formula; space group; functional; remark; formation enthalpy [eV atom⁻¹]
Al2CoMn2B2; #65; r²SCAN; -; -0.43
Ba2SrAl2SnO9; P-3m1; GGA-PBEsol; -; -2.56
Ni3GeSi; P-6m2; GGA-PBEsol; -; -0.45
Zr4ZnInC2; P-6m2; PET-OMat-S (machine-learned potential); -; -0.66
Al3B3As4Sb2; #156; SevenNet-l3i5 (machine-learned potential); -; 0.04
Ge4Sn4SeS3Te4; Pm; PET-OMAD-S (machine-learned potential); -; -0.27
CaMgCu4Si2Se6Te2; Cm; HSE; -; -0.68
Ta2V4FeIr; Pm; r²SCAN; -; -0.24
TaAsTe; #71; MS0; doubtful: it includes the strain energy of another functional's geometry; -0.33
GaAg2Au2; #15; r²SCAN; -; -0.08
Al2InZn2; #139; BEEF-vdW; -; 0.08
SnZnO3; #155; HSE; -; -1.56
Cu4PbBaO4; #119; r²SCAN; -; -1.13
BiIr2O6; #162; GGA-PBEsol; not the ground state; -0.90
AlCo8; #139; PET-OMat-S (machine-learned potential); -; -0.09
Sr4O3F2; #12; SevenNet-l3i5+D3(BJ) (machine-learned potential); -; -3.18